Simulation summary

| crystal | case | functional | remark | result |
|---|---|---|---|---|
| hydrogen interstitial close to the amorphous HfO2/amorphous InGa3Zn2O8 interface | 0.9 Å into the amorphous InGa3Zn2O8 from interface 1, bonded to 1 O at charge +1, bonded to 1 O at charge -1 | TASK | one site in one model; one charge is only metastable; includes a wider rearrangement of the stack; the H stays a proton, with its electrons on the stack's own atoms; the same calculation in HSE06 missed its lab check | (+1/0) charge transition level above the a-InGa3Zn2O8 VBM 4.38 eV |
| O vacancy with added H near the amorphous Al2O3/amorphous InGa3Zn2O8 interface | 2.6 Å into the amorphous InGa3Zn2O8 from interface 1 | TASK | one site in one model; one charge is only metastable; the glass itself may hold the carrier; the passivant doesn't stay bonded at the defect; includes a wider rearrangement of the stack; the same calculation in HSE06 missed its lab check | (+3/+2) charge transition level above the a-InGa3Zn2O8 VBM 3.10 eV |